First-principles data

1. tetragonal Ni<sub>3</sub>Ir<sub>5</sub> (I-4m2), -2.4% biaxial strain in the (001) plane: r2SCAN meta-GGA strain perpendicular to the (001) plane 2.586 %
2. monoclinic CdLi<sub>2</sub>SiS<sub>2</sub>Se<sub>2</sub> (Pc): HSE06 hybrid DFT median photon energy of the optical transitions 7.396 eV
3. monoclinic SnTi<sub>2</sub>ZrTe<sub>8</sub> (P2): rev-vdW-DF2 density of states within about 0.4 eV of the Fermi energy 0.492 states/eV per atom
4. Ag4Pb (R-3m): HSE06 hybrid DFT calculated bandgap energy 0.00 eV
5. triclinic C<sub>4</sub>H<sub>5</sub>I<sub>3</sub>O<sub>3</sub> (P-1), at 6 GPa: rVV10 (remark: doubtful) hole conductivity effective mass (directional harmonic mean) 1.598 m_0
6. monoclinic Rb<sub>2</sub>Ge<sub>2</sub>Se<sub>5</sub> (P2<sub>1</sub>/c): MACE-MPA-0 (machine-learned potential) V/N 36.7 Å³ per atom
7. GeBiSbS<sub>4</sub>, sheet: HSE06 hybrid DFT ΔH<sub>f</sub> -0.17 eV per atom
8. rhombohedral Ni<sub>2</sub>Co<sub>3</sub> (R-3m): EAM (force field) VRH shear modulus G 70.05 GPa, Young's modulus (Voigt–Reuss–Hill average) 185.8 GPa, elastic constant C<sub>11</sub> 300.9 GPa, elastic constant C<sub>12</sub> 129.5 GPa, elastic constant C<sub>13</sub> 104.5 GPa, elastic constant C<sub>33</sub> 322.8 GPa
9. trigonal Ti<sub>3</sub>HfSi<sub>2</sub>C<sub>6</sub> (P3m1), +1.6% uniaxial strain along [11-20]: GGA-PBEsol (remark: doubtful) effective mass of electrons 0.65 m_0
10. MgSc2SnO6 (R3): rigid-ion Morse (force field) elastic constant C<sub>44</sub> 88.85 GPa, Poisson's ratio ν<sub>H</sub> in the Hill approximation 0.289, polycrystalline longitudinal sound velocity 7.919 km/s, polycrystalline transverse sound velocity 4.310 km/s, Debye temperature from elastic constants 632.5 K
11. fcc Ar (Fm-3m): mTASK (remark: doubtful) hole conductivity effective mass (directional harmonic mean) 4.966 m_0
12. orthorhombic BiLa<sub>2</sub>AsO<sub>4</sub>Te<sub>2</sub> (Amm2): SevenNet-l3i5 (machine-learned potential) ΔH<sub>f</sub> -1.85 eV per atom
13. monoclinic Pt<sub>4</sub>SnS<sub>10</sub> (C2/m), at 6 GPa: r2SCAN+D3(BJ) V/N 17.3 Å³ per atom
14. rhombohedral Pd<sub>4</sub>CaO<sub>8</sub> (R-3m), +3% biaxial strain in the (0001) plane, other dimensions held: r2SCAN meta-GGA (remark: doubtful) strain energy 21.56 meV/atom
15. trigonal Al<sub>2</sub>LuLaO<sub>6</sub> (P-3m1), at 5 GPa: GGA-PBEsol calculated minimum direct band gap 3.744 eV
16. LiMnO4 (Cmcm): GGA-PBEsol median photon energy of the optical transitions 3.971 eV